Simulation summary

Ba₂Au₃ZnBi₄ (P4̄m2) by r2SCAN+rVV10 → Zn NQCC (absolute value) 4.32 MHz, highest Zn NQR frequency 1.30 MHz
Ba₂Pd₄ZnIn₃ (P4̄m2) by r²SCAN → worst-axis ρ0λ 28.1 ×10⁻¹⁶ Ω m²
Mg₆Rh₅Pd (Cmmm) by r²SCAN → lightness in the CIE L*a*b* color space 81, CIELAB a* -1, b* value 4, chroma C* 5
Sr₂PuHfO₆ (C2/m) by r²SCAN → electron density-of-states effective mass 5.4 m_0, electron effective density of states (Nc) at 300 K 3.1e+20 cm^-3, energy of the next same-spin conduction band above the lowest conduction band 0.39 eV, exchange splitting between the conduction band minima of the two spin channels 1.06 eV, effective hole mass 8.2 m_0, hole density-of-states effective mass 8.8 m_0
CoFeV₄O₁₂ (P1) by r2SCAN+U → CBM effective mass 6.60 m_0
BaPaBr6 (C2/m) by r2SCAN+rVV10 → cell volume per atom 38.4 Å³ per atom
BaMoF₆ (P1̄) by r2SCAN+U → saturation magnetisation μ_0M_s 0.20 T
Sr₃Ag₄In₂ (C2/m) by r²SCAN → shear modulus G 14.0 GPa, Young's modulus E 37.8 GPa, Poisson coefficient 0.35, density 6.18 g/cc, bulk modulus (K) 40.2 GPa, elastic anisotropy index Aᵁ 0.54
ZnGa8 (I4/mmm) by r²SCAN → wavelength of the reflectance dip 580 nm, reflectivity at the dip 88 %
LiRhAl₂ (Fm3̄m) by r²SCAN → second-order elastic constant C11 173 GPa, second-order elastic constant C12 109 GPa, second-order elastic constant C44 106 GPa
PuNiP (P6₃/mmc) by r²SCAN → E_f -1.13 eV atom⁻¹
Cu₃MgFe₄O₁₂ (Im3̄) by r2SCAN+U → optical reflectivity R at 450 nm 30 %, optical reflectivity R at 550 nm 25 %, optical reflectivity R at 633 nm 27 %, optical reflectivity R at 650 nm 28 %
LaRhAl (Pbcm) by r²SCAN → per-atom electron population of the occupied Al(3p) states 2.0, occupied Al 3p band centre relative to EF -2.75 eV
LaIn₂Sn (P4/mmm) by r²SCAN → ratio of absorption cross-section to particle volume for a small sphere suspended in water at wavelengths of 400 to 700 nm 16 μm²/μm³, ratio of absorption cross-section to particle volume for a small sphere suspended in water at wavelengths of 700 to 1350 nm 3.6 μm²/μm³
Cs₃Rh₂O₄ (Cmcm) by r2SCAN shifted to the HSE06 gap → n(0) 2.64, ε_inf 6.99, Δn(λ → ∞) 1.555, birefringence at 589 nm 0.368, lowest photon energy with direct absorption coefficient α_dir ≥ 1 μm⁻¹ 1.47 eV, calculated energy difference ΔE (absorption onset minus band gap) 0.11 eV
YbYCl6 (C2) by r2SCAN+rVV10 shifted to the HSE06 gap → n(0) 1.69, ε_inf 2.84, index of refraction at 589 nm 1.71, Δn(λ → ∞) 0.028, birefringence at 589 nm 0.031, Abbe no. 30
BaTa₁₂S₁₆ (Cm) by r²SCAN → plasma frequency ωp 1.37 eV, Fermi-surface rms average of vF 3.52 ×10⁵ m/s, interconnect figure of merit ρλ 104 ×10⁻¹⁶ Ω m², minimum plasma frequency 0.42 eV, maximum plasma frequency 2.28 eV, ρλ product along the best axis 39.1 ×10⁻¹⁶ Ω m²
EuAlB3O7 (Cmme) by r²SCAN → depth of the opposite-spin VBM below the overall VBM 5.32 eV, opposite-spin conduction band edge above the CBM 0.62 eV
Ti₂AuC (R3̄m) by r²SCAN → unscreened Drude plasma frequency ħω_p 3.71 eV, lowest principal unscreened plasma frequency 2.65 eV, lowest plasmon energy 12.75 eV, total solar absorptance of an opaque surface 44 %, T_lum (film thickness 10 nm) 32 %, width of the photon-energy range with hyperbolic dispersion 0.00 eV
Rb₂AgCuBr₄Cl₂ (I4/mmm) by r2SCAN+U+rVV10 → principal EFG component Vzz at the Rb site -0.10 ×10²¹ V/m², Rb quadrupolar asymmetry parameter ηQ 0.00, Rb NQCC (absolute value) 0.321 MHz, highest Rb NQR frequency 0.160 MHz, principal EFG component Vzz at the Ag site -4.45 ×10²¹ V/m², Ag quadrupolar asymmetry parameter ηQ 0.00
NaMnMoF6 (P-31c) by r2SCAN+U → distance to the convex hull 19 meV atom⁻¹, density 3.84 g/cc
C₉H₁₈CoN₃OS₂ (P1̄) by HSE → calculated bandgap 2.61 eV
KMn2PdBr8 (P-1) by HSE → calculated Eg^dir 1.36 eV
Ru₃Al₂Sn (P4/mmm) by r²SCAN → wavelength of the reflectance dip 700 nm, reflectivity at the dip 26 %
BaAg₂AuZn (Imm2) by r²SCAN → Zn NQCC (absolute value) 4.25 MHz, highest Zn NQR frequency 1.17 MHz
Hf₃Au₅ (P4/mmm) by r²SCAN → net spin moment 0.04 Bohr magnetons per atom
Te (P6₃mc) by r2SCAN shifted to the HSE06 gap with spin–orbit coupling → n(0) 7.06, ε_inf 49.8, index of refraction at 589 nm 4.04, Δn(λ → ∞) 0.534, birefringence at 589 nm 1.204, lowest photon energy with direct absorption coefficient α_dir ≥ 1 μm⁻¹ 0.36 eV [measured: Te (P3121): electronic permittivity = 23 (in the basal plane, 298 K), size of the birefringence = 1.45 (single crystal); Te (trigonal, P3121): refractive index = 4.8 (polycrystal, extrapolated to infinite wavelength)]
Na₃Sr₂NpO₆ (C2/m) by HSE → calculated Eg^dir 3.24 eV
PaSc₂Fe₂ (Immm) by r²SCAN → real part of the dielectric constant at a wavelength of 633 nm 3.5, imaginary part of the dielectric function at 633 nm 34
LaAg3Ga (Cm) by r²SCAN → cell volume per atom 21.6 Å³ per atom
C₁₀H₁₈P₂Sn (C2/c) by r2SCAN+rVV10 → E_f -0.06 eV atom⁻¹
NiRh₃Pt₄ (I4/mmm) by r²SCAN → cell volume per atom 14.3 Å³ per atom